Ta5Hg [P4/mmm]
functional: DFT (r2SCAN)
density of states within about 0.2 eV of the Fermi level: 0.973 states/eV per atom

tetragonal WRu₃Cu₂ [P4/mmm]
functional: hybrid DFT (HSE06)
density of states within about 0.2 eV of the Fermi level: 1.039 states/eV per atom

trigonal Pt₂S₃Te [P3m1]
functional: HSE06+D3(BJ)
remark: doubtful: it relaxed to a cell whose proportions differ from the given one's by over 8%
density of states within about 0.2 eV of the Fermi level: 0.090 states/eV per atom
shear modulus (Hill average): 53.33 GPa
Young's modulus (Hill average): 127.9 GPa
elastic constant C11: 240.4 GPa
elastic constant C12: 65.49 GPa
elastic constant C13: 46.17 GPa

cubic TaWNbRu [F4̄3m]
functional: AM05
density of states within about 0.2 eV of the Fermi level: 0.564 states/eV per atom

orthorhombic RuNiGaMg [Pmmm]
functional: optB86b-vdW
density of states within about 0.2 eV of the Fermi level: 0.453 states/eV per atom
mean Fermi velocity: 4.432 10⁵ m/s
Drude plasma energy (mean over directions): 4.746 eV
resistivity times mean free path, ρλ (mean over directions): 12.80 10⁻¹⁶ Ω m²

tetragonal Au₂AgZn [P4/mmm]
functional: vdW-DF3-opt2
density of states within about 0.2 eV of the Fermi level: 0.275 states/eV per atom
mean Fermi velocity: 11.00 10⁵ m/s

cubic TiNbCr₄ [F4̄3m]
functional: DFT (LDA)
density of states within about 0.2 eV of the Fermi level: 0.687 states/eV per atom

cubic MgIn₃ [Pm3̄m]
functional: mBEEF
density of states within about 0.2 eV of the Fermi level: 0.366 states/eV per atom

tetragonal MoRu₃Al₂ [P4/mmm], lattice fixed to that of MoRu₃Si₂
functional: DFT (r2SCAN)
density of states within about 0.2 eV of the Fermi level: 0.614 states/eV per atom

ScRu2Ga [Fm-3m]
functional: BEEF-vdW
density of states within about 0.2 eV of the Fermi level: 1.194 states/eV per atom
mean Fermi velocity: 3.276 10⁵ m/s

tetragonal Ag₂Cu [P4/nmm]
functional: hybrid DFT (HSE06)
density of states within about 0.2 eV of the Fermi level: 0.225 states/eV per atom

AlHfPtPd [F-43m]
functional: hybrid DFT (HSE06)
density of states within about 0.2 eV of the Fermi level: 0.429 states/eV per atom
mean Fermi velocity: 6.042 10⁵ m/s

tetragonal MgHfPt₄Zn₂ [P4/mmm]
functional: HISS
density of states within about 0.2 eV of the Fermi level: 0.234 states/eV per atom

CoSn2 [I4/mcm], +3% uniaxial strain along [110]
functional: MS2
density of states within about 0.2 eV of the Fermi level: 0.421 states/eV per atom

cubic MnPt₂Ga [Fm3̄m]
functional: HSEsol
density of states within about 0.2 eV of the Fermi level: 0.366 states/eV per atom
spin polarisation near the Fermi level: -14.25 %
largest spin moment on one atom: 4.284 μB

hexagonal CaPtP [P6₃/mmc]
functional: revTPSS
density of states within about 0.2 eV of the Fermi level: 0.480 states/eV per atom

tetragonal CsCdBi [P4/nmm]
functional: optB88-vdW
density of states within about 0.2 eV of the Fermi level: 0.152 states/eV per atom

orthorhombic PbSi₃CGe₃ [Amm2], (010) in-plane biaxial strain of +0.75%
functional: DFT (PBEsol)
density of states within about 0.2 eV of the Fermi level: 0.276 states/eV per atom
energy relative to the unstrained cell: 0.478 meV/atom
mean in-plane stress, positive in tension: 0.516 GPa

rhombohedral MgLa₂FeSe₆ [R3̄]
functional: DFT (PBEsol)
density of states within about 0.2 eV of the Fermi level: 0.683 states/eV per atom
spin polarisation near the Fermi level: -64.19 %
shear modulus (Hill average): 10.41 GPa
Young's modulus (Hill average): 29.59 GPa
elastic constant C11: 106.9 GPa
elastic constant C12: 66.01 GPa

Ni3S2 [R32]
functional: SCAN
density of states within about 0.2 eV of the Fermi level: 0.393 states/eV per atom

tetragonal Mg₂ZrTi [P4mm]
functional: rev-vdW-DF2
density of states within about 0.2 eV of the Fermi level: 0.673 states/eV per atom
mean Fermi velocity: 3.371 10⁵ m/s

tetragonal MgYPt₂ [P4/mmm]
functional: DFT (r2SCAN)
density of states within about 0.2 eV of the Fermi level: 0.317 states/eV per atom
mean Fermi velocity: 7.080 10⁵ m/s
Drude plasma energy (mean over directions): 5.528 eV
Drude plasma energy (in the basal plane): 6.167 eV
resistivity times mean free path, ρλ (mean over directions): 15.73 10⁻¹⁶ Ω m²
resistivity times mean free path, ρλ (in the basal plane): 12.87 10⁻¹⁶ Ω m²

Ba2Sc2P2C [I4/mmm]
functional: vdW-DF3-opt2
density of states within about 0.2 eV of the Fermi level: 0.090 states/eV per atom

W3Nb [Pmm2]
functional: GAM
remark: doubtful
density of states within about 0.2 eV of the Fermi level: 0.718 states/eV per atom